Simulation summary

non-crystalline In–Ga–Zn oxide with [In]:[Ga]:[Zn] = 1:2:1, O atom (bonded to 2 Ga and 2 Zn; 3.35 Å from the defect) at an O vacancy holding one H (charge -1; as H on metal; the missing O was bonded to 3 Ga; nearest metals In at 1.6 Å, Zn at 1.7 Å, In at 2.6 Å, Ga at 2.7 Å and Zn at 3.9 Å) | r2SCAN meta-GGA (remark: such values missed their lab check; a learned potential made the glass; metals trap two of the electrons, and in HSE06 such forms are almost never as stable as charge +1; the sign means little, as η is near 1) | ¹⁷O quadrupole coupling C_Q (eQV_zz/h) -4.11 MHz | EFG asymmetry parameter η 0.91
Ru (0001), bare, reaction C4H7O2* → C4H7O* + O* at a full inhibitor layer of butanoic acid (bound by nPrCOOH → C4H7O2* + ½ H2; 6.3 per nm²), in-plane cell area 1.57 nm² | RPBE//r²SCAN+rVV10 (remark: r2SCAN+rVV10 missed its lab check on layers' densities and losses; the products may lie far above their lowest places) | ΔE_rxn (adsorbed products) 0.79 eV